DFT results

r2SCAN predicts that LaBiGa2O6 (space group Imm2) (on the lattice of LaBiAl2O6) has an average distance from each atom to its closest neighbor of 2.007 Å and a mean Ga-site bond distance (CN = 6) of 1.935 Å.
PET-OMat-S (machine-learned potential) predicts that anhydrous magnesium sulfate (space group I41/amd) has an isotropic average of the lattice thermal conductivity tensor at room temperature of 2.526 W/(m K), a basal-plane (⊥ c) lattice thermal conductivity at room temperature of 2.242 W/(m K), a phonon thermal conductivity along the c-axis at room temperature of 3.095 W/(m K) and an orientation-averaged phonon thermal conductivity at room temperature for isotopically pure material of 2.546 W/(m K).
revTPSS predicts that thortveitite-type scandium pyrosilicate (external pressure of 6 GPa) has a calculated band gap Eg of 4.7 eV.
PBEsol predicts that InZnAgLi (space group F-43m) (at the lattice parameters of PdAgZnIn) has an average DOS within approximately ±0.2 eV of the Fermi level of 0.244 states/eV per atom and a mean Fermi speed of 12.56 10⁵ m/s.
r2SCAN predicts that BiCdSrK2Sb (space group I212121) has a Debye temperature (elastic) of 153.9 K.
HLE17 predicts that ScSb2InO6 (space group R3) has an electron effective mass of 0.86 m_e.
LDA predicts that Rh3P3I5F (space group P31m) has a cell volume per atom of 23 A^3/atom.
LAK predicts that HfBa2OS3 (space group Immm) has a cell volume per atom of 25 A^3/atom.
HSE03 predicts that Zr2Hf (space group P6/mmm) (-0.5% isotropic strain within the (0001) plane) (remark: without LO-TO splitting) has a highest-frequency Γ mode without LO–TO splitting of 156 cm^-1.
WC predicts that Sn2GeSi (space group Pmm2) has an average DOS within approximately ±0.2 eV of the Fermi level of 0.072 states/eV per atom.
MVS predicts that HgCd2S2Te (space group Imm2) (remark: doubtful) has a reciprocal of the direction-averaged inverse hole effective mass of 0.352 m_e.
PBEsol gives Hf3NbGa2N2 (space group P3m1) a compression modulus of 175 GPa.
HSE06 gives MoNbSeTe3 (space group P3m1) (+3% isotropic strain within the (0001) plane) a calculated band gap Eg of 0.0 eV.
r2SCAN gives In2Al4P3Sb3 (space group P3m1) (-2% biaxial strain in the (11-20) plane) a unit-cell parameter a of 4.162 Å, a unit-cell edge length c of 20.31 Å, a ρ of 4.264 g/cm³, an average distance from each atom to its closest neighbor of 2.472 Å, a d_min(Al–first shell) of 2.336 Å and a longest center-to-vertex distance in the Al coordination polyhedron of 2.627 Å.
PBEsol predicts that MgSrBaB2S6 (space group Cm) has a formation enthalpy of -1.3 eV atom⁻¹.
HSE06 gives AlAgGeS4 (space group I-4) a cell volume per atom of 23 A^3/atom.
SOGGA gives Cu5La (space group F-43m) an average DOS within approximately ±0.2 eV of the Fermi level of 0.478 states/eV per atom, a modulus of rigidity (Hill average) of 36.79 GPa, an aggregate Young's modulus Y (VRH) of 99.91 GPa, an elastic tensor component C11 of 167.4 GPa, an elastic tensor component C12 of 92.04 GPa and an elastic tensor component C44 of 36.21 GPa.
PBEsol gives Zn2Cd2STe3 (space group P3m1) a formation enthalpy of -0.4 eV atom⁻¹.
PET-OMat-S (machine-learned potential) predicts that Al2GaScN4 (space group Cmmm) (+1.2% strain applied along the [100] axis) has a cell volume per atom of 10 A^3/atom.
PBEsol predicts that Ba2Cu2MnO2Se2 (space group I4/mmm) has a net magnetization of 0.5 μB/atom.
LDA predicts that ZnCdMg4O6 (space group P-3m1) has a reciprocal of the direction-averaged inverse hole effective mass of 1.256 m_e.
PBEsol predicts that SnRhIrTi (space group I-4m2) has an elastic tensor component C44 of 86.11 GPa, a ν (Hill average) of 0.324, a polycrystalline P-wave velocity of 5.236 km/s, a vt (polycrystal) of 2.674 km/s and a Debye temperature (elastic) of 358.6 K.
vdW-DF-cx predicts that LiO8 (space group F222) has a cell volume per atom of 10 A^3/atom.
r2SCAN predicts that Ni3CuN (space group Pm-3m) (remark: doubtful; without LO-TO splitting) has a highest-frequency Γ mode without LO–TO splitting of 559 cm^-1.